Calculated properties

## LuNbN2 [P63/mmc]
r²SCAN results
electric field gradient V_zz at the N site: -1.13 10²¹ V/m²
EFG asymmetry parameter η at N: 0.00
¹⁴N NQR frequency ν_+: 0.418 MHz

## MoMgN2 [P63/mmc, #194], element: N
HSE06 results
electric field gradient V_zz at the N site: -2.11 10²¹ V/m²
EFG asymmetry parameter η at N: 0.00
¹⁴N quadrupolar coupling constant C_Q: 1.044 MHz
¹⁴N NQR frequency ν_+: 0.783 MHz